Calculated properties

- VSe (#194): HSE06 (remark: with a line 85% as strong at 212 cm⁻¹) wavenumber of the most intense infrared band calculated with HSE06 260 cm^-1
- Ag2CdTiS4 (#31): HSE06 (remark: with a line 89% as strong at 394 cm⁻¹) wavenumber of the most intense infrared band calculated with HSE06 407 cm^-1
- BaCu2O2 (#141): HSE06 (remark: with a line 93% as strong at 557 cm⁻¹) wavenumber of the most intense infrared band calculated with HSE06 607 cm^-1
- Sr2AgInAsPH2 (R3m): HSE06 (remark: with a line 80% as strong at 759 cm⁻¹) wavenumber of the most intense infrared band calculated with HSE06 549 cm^-1
- Ag2CuTaS4 (Pmn21): HSE06 (remark: with a line 91% as strong at 375 cm⁻¹) wavenumber of the most intense infrared band calculated with HSE06 398 cm^-1
- BaLa2O4 (#227): HSE06 (remark: with a line 89% as strong at 309 cm⁻¹) wavenumber of the most intense infrared band calculated with HSE06 180 cm^-1
- Ba2AgInP2H2 (#53): HSE06 wavenumber of the most intense infrared band calculated with HSE06 833 cm^-1, HSE06 integrated intensity of the strongest infrared band 5236 km/mol per formula unit, total IR intensity per unit volume (HSE06) 71.90 km/mol per Å³, HSE06 IR intensity ratio I_max/ΣI 41 %, maximum phonon frequency ω_max at Γ (HSE06, no NAC) 877 cm^-1
- BaLaSbSe (#160): HSE06 (remark: with a line 95% as strong at 98 cm⁻¹) wavenumber of the most intense infrared band calculated with HSE06 110 cm^-1